When hydroxyl-terminated m-HfO2 (-111), 2.3 terminal plus 2.3 bridging OH per nm², at a HCl coverage of 3.1 per nm² (1.31 nm² supercell) is calculated with HSE06//r2SCAN+rVV10 (remark: a rebuilt layer, which a real surface needn't reach), the slab VBM vs. vacuum is -7.89 eV and the conduction band minimum of the slab relative to vacuum is -2.34 eV.
We ran r2SCAN+rVV10 on the clean p(2×2)-reconstructed Si(100) surface with asymmetric (buckled) dimers after uptake of 5.1 HCl/nm² (1.18 nm² supercell) (remark: a rebuilt layer, which a real surface needn't reach; this method missed its lab check on level shifts) and found that its slab VBM vs. vacuum is -6.04 eV and its conduction band minimum of the slab relative to vacuum is -4.63 eV.